Formula  Symmetry  System  Theory  Remark  Result
Ta2Fe3Sn  P63/mmc  neutral Ta vacancy, 36-atom cell  HISS  -  D(E) averaged from about 0.4 eV below to about 0.4 eV above EF 0.455 states/eV per atom; spin polarization P close to the Fermi level -4.68 %; cell spin magnetic moment 47.89 μ_B; maximum site-projected spin moment 3.109 μ_B
Ti6PdIn  Pm-3  neutral missing Pd atom (V(Pd)), 32-atom supercell  HSE06  -  D(E) averaged from about 0.4 eV below to about 0.4 eV above EF 0.759 states/eV per atom
La2AuGa7  P-4m2  neutral C interstitial defect (C(i)), 30-atom supercell  vdW-DF-C09  -  D(E) averaged from about 0.4 eV below to about 0.4 eV above EF 0.313 states/eV per atom
rock-salt indium(III) nitride  -  Ag at the In position (Ag(In)), 1 of 16 replaced  PBEsol  -  D(E) averaged from about 0.4 eV below to about 0.4 eV above EF 0.228 states/eV per atom
Nb11W  Immm  neutral missing Nb atom (V(Nb)) (site 3 of 5), 36-atom supercell  GAM  -  D(E) averaged from about 0.4 eV below to about 0.4 eV above EF 1.345 states/eV per atom
ScIrRh6  Fm-3m  Lu at the Sc position (Lu(Sc)), 1 of 4 replaced  HSE12  -  D(E) averaged from about 0.4 eV below to about 0.4 eV above EF 0.541 states/eV per atom
Zr2Pd9Cu  P4/mmm  neutral missing Pd atom (V(Pd)) (site 4 of 4), 24-atom supercell  r2SCAN  -  D(E) averaged from about 0.4 eV below to about 0.4 eV above EF 0.545 states/eV per atom
TiIrCoAl  P4mm  Ni substituting for Ir, 1 in 8  rVV10  -  D(E) averaged from about 0.4 eV below to about 0.4 eV above EF 0.747 states/eV per atom
Co3AlSi5  C2/c  -  HSE06  -  D(E) averaged from about 0.4 eV below to about 0.4 eV above EF 0.339 states/eV per atom
Ba3Ta4O12  Im-3m  Nb at the Ta position (Nb(Ta)), 1 of 8 replaced  HSE06  -  D(E) averaged from about 0.4 eV below to about 0.4 eV above EF 0.152 states/eV per atom
Ti4TaV3C4  R3m  -  HSE06  -  D(E) averaged from about 0.4 eV below to about 0.4 eV above EF 0.535 states/eV per atom
Mg2LaSi2  P4/mmm  -  HSE06  -  D(E) averaged from about 0.4 eV below to about 0.4 eV above EF 0.272 states/eV per atom
MgZr3Ni8  Cm  neutral Zr vacancy (next to 3 Mg, 12 Ni and 1 Zr), 36-atom cell  PBEsol  doubtful: it relaxed to a cell whose proportions differ from the given one's by over 8%  D(E) averaged from about 0.4 eV below to about 0.4 eV above EF 0.815 states/eV per atom
Zr5Cu3  P4/mmm  neutral O interstitial defect (O(i)), 32-atom supercell  r2SCAN  -  D(E) averaged from about 0.4 eV below to about 0.4 eV above EF 0.802 states/eV per atom
SiC (carborundum)  Cm  P at the Si position (P(Si)) (site 7 of 7), 14.3% P-doped  LDA  -  D(E) averaged from about 0.4 eV below to about 0.4 eV above EF 0.088 states/eV per atom
V3Ni5  Pbam  -  HSE06  -  D(E) averaged from about 0.4 eV below to about 0.4 eV above EF 0.591 states/eV per atom
In2Al2N3P  P3m1  -  HSE06  -  D(E) averaged from about 0.4 eV below to about 0.4 eV above EF 0.097 states/eV per atom
L12 CoPt3  -  Ti at the Co position (Ti(Co)), 1 of 8 replaced  WC  -  D(E) averaged from about 0.4 eV below to about 0.4 eV above EF 1.294 states/eV per atom; spin polarization P close to the Fermi level -41.04 %; cell spin magnetic moment 18.76 μ_B; maximum site-projected spin moment 1.970 μ_B
2H-NbSe2  P63/mmc  Te substituting for Nb, 1 in 8  MVS  -  D(E) averaged from about 0.4 eV below to about 0.4 eV above EF 0.556 states/eV per atom
Sc2IrAl  Fm-3m  Hf at the Sc position (Hf(Sc)), 1 of 16 replaced  GAM  -  D(E) averaged from about 0.4 eV below to about 0.4 eV above EF 0.500 states/eV per atom
YScSb2  P-3m1  neutral Sb interstitial (Sb(i)), 36-atom supercell  LDA  -  D(E) averaged from about 0.4 eV below to about 0.4 eV above EF 0.295 states/eV per atom
YAg6Al4  P-6m2  -  HSE06  -  D(E) averaged from about 0.4 eV below to about 0.4 eV above EF 0.292 states/eV per atom
NaBaTa2O6  C2/m  C at the O position (C(O)) (site 2 of 2), 1 of 18 replaced  HSE06  -  D(E) averaged from about 0.4 eV below to about 0.4 eV above EF 0.113 states/eV per atom
AgRa2ReS4O2  I4/mmm  -  PBEsol  -  D(E) averaged from about 0.4 eV below to about 0.4 eV above EF 0.329 states/eV per atom